{"compound": "cubic Ra₂LuIrO₆", "space_group": "Fm-3m", "method": "DFT-r2SCAN", "2p-projected electron count per O site in the occupied bands": 5.1, "mean energy of the filled oxygen 2p states measured from the Fermi level [eV]": -3.52}
{"compound": "orthorhombic SrMg₆Ni₆", "space_group": "Immm", "method": "DFT-r2SCAN", "3d-projected electron count per Ni site in the occupied bands": 9.1, "mean energy of the filled nickel 3d states measured from the Fermi level [eV]": -1.49}
{"compound": "triclinic C₂H₅KN₃O₄PS", "space_group": "P-1", "method": "r2SCAN+rVV10", "2p-projected electron count per O site in the occupied bands": 4.9, "barycentre of the filled part of the O 2p band referenced to the valence band edge Ev [eV]": -3.50, "2p-projected electron count per N site in the occupied bands": 4.0, "barycentre of the filled part of the N 2p band referenced to the valence band edge Ev [eV]": -5.71, "1s-projected electron count per H site in the occupied bands": 0.4, "barycentre of the filled part of the H 1s band referenced to the valence band edge Ev [eV]": -7.71}
{"compound": "ScMoGa", "space_group": "Imma", "method": "DFT-r2SCAN", "3d-projected electron count per Sc site in the occupied bands": 1.7, "mean energy of the filled scandium 3d states measured from the Fermi level [eV]": -1.69, "4d-projected electron count per Mo site in the occupied bands": 5.4, "mean energy of the filled molybdenum 4d states measured from the Fermi level [eV]": -2.15, "4s-projected electron count per Ga site in the occupied bands": 1.1, "mean energy of the filled gallium 4s states measured from the Fermi level [eV]": -7.15}
{"compound": "tetragonal La₂MgIn", "space_group": "P4/mmm", "method": "DFT-r2SCAN", "5d-projected electron count per La site in the occupied bands": 2.4, "mean energy of the filled lanthanum 5d states measured from the Fermi level [eV]": -1.31, "4f-projected electron count per La site in the occupied bands": 0.1, "mean energy of the filled lanthanum 4f states measured from the Fermi level [eV]": -0.73, "5s-projected electron count per In site in the occupied bands": 1.2, "mean energy of the filled indium 5s states measured from the Fermi level [eV]": -5.27}
{"compound": "monoclinic CsTlTe", "space_group": "C2/m", "method": "r2SCAN+rVV10", "5p-projected electron count per Cs site in the occupied bands": 5.9, "barycentre of the filled part of the Cs 5p band referenced to the valence band edge Ev [eV]": -8.94, "6s-projected electron count per Tl site in the occupied bands": 1.8, "barycentre of the filled part of the Tl 6s band referenced to the valence band edge Ev [eV]": -5.05, "6p-projected electron count per Tl site in the occupied bands": 1.4, "5s-projected electron count per Te site in the occupied bands": 1.8}
{"compound": "orthorhombic La₄FeIn", "space_group": "Immm", "method": "DFT-r2SCAN", "5d-projected electron count per La site in the occupied bands": 2.3, "mean energy of the filled lanthanum 5d states measured from the Fermi level [eV]": -1.36, "4f-projected electron count per La site in the occupied bands": 0.1, "mean energy of the filled lanthanum 4f states measured from the Fermi level [eV]": -1.02, "3d-projected electron count per Fe site in the occupied bands": 6.7, "mean energy of the filled iron 3d states measured from the Fermi level [eV]": -2.31}
{"compound": "monoclinic Rb₃La₂UTe₆", "space_group": "C2/m", "method": "r2SCAN+rVV10", "5f-projected electron count per U site in the occupied bands": 3.2, "barycentre of the filled part of the U 5f band referenced to the valence band edge Ev [eV]": -0.11, "5s-projected electron count per Te site in the occupied bands": 1.7, "barycentre of the filled part of the Te 5s band referenced to the valence band edge Ev [eV]": -10.91, "5p-projected electron count per Te site in the occupied bands": 4.8, "barycentre of the filled part of the Te 5p band referenced to the valence band edge Ev [eV]": -2.56}
{"compound": "orthorhombic SrZr₂Se₄", "space_group": "Cmcm", "method": "r2SCAN+rVV10", "4d-projected electron count per Zr site in the occupied bands": 2.9, "4p-projected electron count per Se site in the occupied bands": 4.8, "mean energy of the filled selenium 4p states measured from the Fermi level [eV]": -4.25}
{"compound": "Mn2NiPtN", "space_group": "P4/mmm", "method": "DFT-r2SCAN", "3d-projected electron count per Mn site in the occupied bands": 5.4, "mean energy of the filled manganese 3d states measured from the Fermi level [eV]": -3.23, "3d-projected electron count per Ni site in the occupied bands": 8.7, "mean energy of the filled nickel 3d states measured from the Fermi level [eV]": -1.96, "5d-projected electron count per Pt site in the occupied bands": 9.2, "mean energy of the filled platinum 5d states measured from the Fermi level [eV]": -3.30}
{"compound": "monoclinic Rb₂WBr₄F₂", "space_group": "C2/m", "method": "r2SCAN+U+rVV10", "4p-projected electron count per Rb site in the occupied bands": 6.0, "barycentre of the filled part of the Rb 4p band referenced to the valence band edge Ev [eV]": -10.12, "5d-projected electron count per W site in the occupied bands": 3.7, "barycentre of the filled part of the W 5d band referenced to the valence band edge Ev [eV]": -3.62, "4p-projected electron count per Br site in the occupied bands": 5.5, "barycentre of the filled part of the Br 4p band referenced to the valence band edge Ev [eV]": -2.36}
{"compound": "SnGeO4", "space_group": "Cmmm", "method": "DFT-r2SCAN", "4p-projected electron count per Ge site in the occupied bands": 1.0, "barycentre of the filled part of the Ge 4p band referenced to the valence band edge Ev [eV]": -4.80, "2p-projected electron count per O site in the occupied bands": 5.0, "barycentre of the filled part of the O 2p band referenced to the valence band edge Ev [eV]": -2.93}
{"compound": "Ir3Zn2Ga", "space_group": "Cmmm", "method": "DFT-r2SCAN", "4p-projected electron count per Ga site in the occupied bands": 2.4, "mean energy of the filled gallium 4p states measured from the Fermi level [eV]": -4.62}
{"compound": "monoclinic PbTiO₃", "space_group": "C2/m", "method": "r2SCAN+rVV10", "2p-projected electron count per O site in the occupied bands": 4.9, "barycentre of the filled part of the O 2p band referenced to the valence band edge Ev [eV]": -2.90}
{"compound": "triclinic C₁₃H₁₉ClGeN₂", "space_group": "P-1", "method": "r2SCAN+rVV10", "4p-projected electron count per Ge site in the occupied bands": 1.6, "barycentre of the filled part of the Ge 4p band referenced to the valence band edge Ev [eV]": -2.67, "2p-projected electron count per C site in the occupied bands": 2.9, "barycentre of the filled part of the C 2p band referenced to the valence band edge Ev [eV]": -5.38, "3p-projected electron count per Cl site in the occupied bands": 5.5, "barycentre of the filled part of the Cl 3p band referenced to the valence band edge Ev [eV]": -2.40}
{"compound": "rhombohedral Tl₆SnBr₈", "space_group": "R-3", "method": "r2SCAN+rVV10", "4p-projected electron count per Br site in the occupied bands": 5.4, "barycentre of the filled part of the Br 4p band referenced to the valence band edge Ev [eV]": -2.01}
{"compound": "trigonal Ag₄Au₇Al", "space_group": "P-3m1", "method": "DFT-r2SCAN", "4d-projected electron count per Ag site in the occupied bands": 9.9, "mean energy of the filled silver 4d states measured from the Fermi level [eV]": -4.68, "5d-projected electron count per Au site in the occupied bands": 9.8, "mean energy of the filled gold 5d states measured from the Fermi level [eV]": -4.49, "3p-projected electron count per Al site in the occupied bands": 2.4, "mean energy of the filled aluminum 3p states measured from the Fermi level [eV]": -4.79}
{"compound": "orthorhombic LaMgIn₂", "space_group": "Cmcm", "method": "DFT-r2SCAN", "5d-projected electron count per La site in the occupied bands": 2.3, "mean energy of the filled lanthanum 5d states measured from the Fermi level [eV]": -1.77, "4f-projected electron count per La site in the occupied bands": 0.1, "mean energy of the filled lanthanum 4f states measured from the Fermi level [eV]": -1.22, "5s-projected electron count per In site in the occupied bands": 1.2, "mean energy of the filled indium 5s states measured from the Fermi level [eV]": -5.65}
{"compound": "tetragonal MgAg₂Sb", "space_group": "I4/mmm", "method": "DFT-r2SCAN", "4d-projected electron count per Ag site in the occupied bands": 9.9, "mean energy of the filled silver 4d states measured from the Fermi level [eV]": -5.22, "5s-projected electron count per Sb site in the occupied bands": 1.8, "mean energy of the filled antimony 5s states measured from the Fermi level [eV]": -9.63, "5p-projected electron count per Sb site in the occupied bands": 4.3, "mean energy of the filled antimony 5p states measured from the Fermi level [eV]": -3.47}
{"compound": "C20H22F4I2N4O2", "space_group": "P-1", "method": "r2SCAN+rVV10", "2p-projected electron count per C site in the occupied bands": 2.7, "barycentre of the filled part of the C 2p band referenced to the valence band edge Ev [eV]": -5.08, "1s-projected electron count per H site in the occupied bands": 0.7, "barycentre of the filled part of the H 1s band referenced to the valence band edge Ev [eV]": -5.48, "2p-projected electron count per O site in the occupied bands": 4.7, "barycentre of the filled part of the O 2p band referenced to the valence band edge Ev [eV]": -2.94}
{"compound": "rhombohedral BaFeF₆", "space_group": "R-3m", "method": "r2SCAN+U", "5p-projected electron count per Ba site in the occupied bands": 6.0, "mean energy of the filled barium 5p states measured from the Fermi level [eV]": -9.50, "3d-projected electron count per Fe site in the occupied bands": 5.4, "mean energy of the filled iron 3d states measured from the Fermi level [eV]": -6.00, "2p-projected electron count per F site in the occupied bands": 5.6, "mean energy of the filled fluorine 2p states measured from the Fermi level [eV]": -2.77}
{"compound": "La5Pt5Au2", "space_group": "C2/m", "method": "DFT-r2SCAN", "5d-projected electron count per La site in the occupied bands": 2.1, "mean energy of the filled lanthanum 5d states measured from the Fermi level [eV]": -2.85, "4f-projected electron count per La site in the occupied bands": 0.2, "mean energy of the filled lanthanum 4f states measured from the Fermi level [eV]": -2.53, "5d-projected electron count per Pt site in the occupied bands": 9.0, "mean energy of the filled platinum 5d states measured from the Fermi level [eV]": -3.18}
{"compound": "rhombohedral CeCm₄N₅", "space_group": "R-3m", "method": "DFT-r2SCAN", "Cm 5f orbital occupancy per atom": 7.1, "occupied Cm 5f band center relative to the Fermi level [eV]": -2.89, "2p-projected electron count per N site in the occupied bands": 4.0, "mean energy of the filled nitrogen 2p states measured from the Fermi level [eV]": -2.96}
{"compound": "orthorhombic YCuSnS₃", "space_group": "Pnma", "method": "DFT-r2SCAN", "3p-projected electron count per S site in the occupied bands": 4.8, "barycentre of the filled part of the S 3p band referenced to the valence band edge Ev [eV]": -3.47}
{"compound": "monoclinic Zn₈Ga₂Al", "space_group": "C2/m", "method": "DFT-r2SCAN", "3p-projected electron count per Al site in the occupied bands": 3.4, "mean energy of the filled aluminum 3p states measured from the Fermi level [eV]": -4.10}
{"compound": "NpOs2", "space_group": "Fd-3m", "method": "DFT-r2SCAN", "6d-projected electron count per Np site in the occupied bands": 2.6, "mean energy of the filled neptunium 6d states measured from the Fermi level [eV]": -3.12, "5f-projected electron count per Np site in the occupied bands": 4.0, "mean energy of the filled neptunium 5f states measured from the Fermi level [eV]": -0.99, "5d-projected electron count per Os site in the occupied bands": 6.8, "mean energy of the filled osmium 5d states measured from the Fermi level [eV]": -3.07}
{"compound": "orthorhombic SO₂", "space_group": "Aea2", "method": "r2SCAN+rVV10", "3p-projected electron count per S site in the occupied bands": 2.2, "barycentre of the filled part of the S 3p band referenced to the valence band edge Ev [eV]": -4.87, "2p-projected electron count per O site in the occupied bands": 4.7, "barycentre of the filled part of the O 2p band referenced to the valence band edge Ev [eV]": -3.12}
{"compound": "KFe3(SeO4)2(OH)6", "space_group": "R-3m", "method": "r2SCAN+U", "3p-projected electron count per K site in the occupied bands": 6.0, "barycentre of the filled part of the K 3p band referenced to the valence band edge Ev [eV]": -11.19, "3d-projected electron count per Fe site in the occupied bands": 5.6, "barycentre of the filled part of the Fe 3d band referenced to the valence band edge Ev [eV]": -6.10, "1s-projected electron count per H site in the occupied bands": 0.3, "barycentre of the filled part of the H 1s band referenced to the valence band edge Ev [eV]": -6.18}
{"compound": "hexagonal MgAuZn", "space_group": "P6₃/mmc", "method": "DFT-r2SCAN", "5d-projected electron count per Au site in the occupied bands": 9.8, "mean energy of the filled gold 5d states measured from the Fermi level [eV]": -5.13, "3d-projected electron count per Zn site in the occupied bands": 10, "mean energy of the filled zinc 3d states measured from the Fermi level [eV]": -7.68}
{"compound": "CoNi2Ga4", "space_group": "I4/mmm", "method": "DFT-r2SCAN", "4p-projected electron count per Ga site in the occupied bands": 2.3, "mean energy of the filled gallium 4p states measured from the Fermi level [eV]": -4.48}
{"compound": "KErP4O12", "space_group": "P21", "method": "DFT-r2SCAN", "3p-projected electron count per K site in the occupied bands": 6.0, "barycentre of the filled part of the K 3p band referenced to the valence band edge Ev [eV]": -10.79, "5d-projected electron count per Er site in the occupied bands": 1.1, "barycentre of the filled part of the Er 5d band referenced to the valence band edge Ev [eV]": -3.81, "3p-projected electron count per P site in the occupied bands": 1.1, "barycentre of the filled part of the P 3p band referenced to the valence band edge Ev [eV]": -5.78}
{"compound": "orthorhombic Ca₂Zn₅Ge₃", "space_group": "Ibam", "method": "DFT-r2SCAN", "3d-projected electron count per Zn site in the occupied bands": 10, "mean energy of the filled zinc 3d states measured from the Fermi level [eV]": -7.82, "4s-projected electron count per Ge site in the occupied bands": 1.7, "mean energy of the filled germanium 4s states measured from the Fermi level [eV]": -8.90, "4p-projected electron count per Ge site in the occupied bands": 4.1, "mean energy of the filled germanium 4p states measured from the Fermi level [eV]": -3.09}